Computed values

GeVO4 (Cmmm) by HSE06, on the structure from r2SCAN+U, of the electrons alone, at long wavelengths -> refraction index 2.336, n_max − n_min 0.280
PbGe2O6 (P-31m) by r2SCAN, of the electrons alone, at long wavelengths -> refraction index 2.365, n_max − n_min 0.108